{"compound": "dissociation step *CH3C(C)CH → *CH3CC + *CH on the (110) facet of W", "method": "r2SCAN+rVV10//rev-vdW-DF2", "remark": "the same calculation in rev-vdW-DF2 missed its lab check", "activation barrier from the adsorbed reactant [eV]": 0.39}
{"compound": "the reaction AlH2(Cp)* → AlH2* + (Cp)* on Al/Rh-terminated RhAl(110)", "method": "RPBE//rev-vdW-DF2", "activation barrier from the adsorbed reactant [eV]": 0.24, "energy of the transition state relative to the gas-phase reactant [eV]": -1.54}
{"compound": "decomposition of surface-bound CH3CHCHC to surface-bound CH3CCHC and hydrogen adatom on Ni(111)", "method": "optB88-vdW//rev-vdW-DF2", "remark": "the same calculation in rev-vdW-DF2 missed its lab check", "activation barrier from the adsorbed reactant [eV]": 0.67}
{"compound": "splitting of Ti(CH3)Cl2* into TiCl2* and CH3* on the Al3Ti(110) surface with aluminum as the outermost layer", "method": "RPBE//rev-vdW-DF2", "activation barrier from the adsorbed reactant [eV]": 0.44}
{"compound": "the reaction SiH2I2* → SiHI2* + H* on Si-terminated C49-TiSi2(021) (axes a < c < b)", "method": "rev-vdW-DF2", "remark": "this method missed its lab check; it probably has a faster way to split; the saddle is mainly another motion than the bond's breaking; further bonds break past the saddle", "activation barrier from the adsorbed reactant [eV]": 0.16, "energy of the transition state relative to the gas-phase reactant [eV]": -0.34}
{"compound": "the reaction C2H6* → 2 CH3* on N-terminated ε-TaN(10-11)", "method": "RPBE//rev-vdW-DF2", "activation barrier from the adsorbed reactant [eV]": 2.06, "energy of the transition state relative to the gas-phase reactant [eV]": 2.04}
{"compound": "reaction Me-amd* → CH3CNCH3* + CH3N* on Al/Sc-terminated Al3Sc(111)", "system": "Me-amd: N,N'-dimethylacetamidinate", "method": "r2SCAN+rVV10//rev-vdW-DF2", "remark": "the same calculation in rev-vdW-DF2 missed its lab check", "activation barrier from the adsorbed reactant [eV]": 0.29}
{"compound": "surface reaction CO2_ads → CO_ads + O_ads on NiSi(111), Ni/Si termination", "method": "RPBE//rev-vdW-DF2", "activation barrier from the adsorbed reactant [eV]": 0.55, "energy of the transition state relative to the gas-phase reactant [eV]": 0.25}
{"compound": "the reaction CH3C(C)CH* → CH2C(C)CH* + H* on Ru(10-15)", "method": "r2SCAN+rVV10//rev-vdW-DF2", "remark": "the same calculation in rev-vdW-DF2 missed its lab check", "activation barrier from the adsorbed reactant [eV]": 0.78}
{"compound": "Mo(NH)(CO)2* → Mo(CO)2* + NH* on the Mo/N-terminated β-Mo2N(001) surface", "method": "rev-vdW-DF2", "remark": "this method missed its lab check", "activation barrier from the adsorbed reactant [eV]": 0.72}
{"compound": "dissociation step *SiF(CH3)3 → *SiF(CH3)2 + *CH3 on the (111) facet of Ir", "method": "r2SCAN+rVV10//rev-vdW-DF2", "remark": "the same calculation in rev-vdW-DF2 missed its lab check", "activation barrier from the adsorbed reactant [eV]": 1.04, "energy of the transition state relative to the gas-phase reactant [eV]": 0.50}
{"compound": "the reaction CHOH* → COH* + H* on Si-terminated tetragonal MoSi2(112)", "method": "rev-vdW-DF2", "remark": "this method missed its lab check; the surface itself rearranges", "activation barrier from the adsorbed reactant [eV]": 1.10}